DFT results

* NaCu2SbCl6 [R-3, No. 148]: hybrid DFT (HSE06) calculated lowest direct bandgap 3.51 eV, bandgap calculated with spin–orbit coupling (SOC) 3.11 eV, calculated Eg^dir (with SOC) 3.32 eV
* ZnNiPdF6 [P-31c, No. 163]: r2SCAN+U calculated lowest direct bandgap 2.45 eV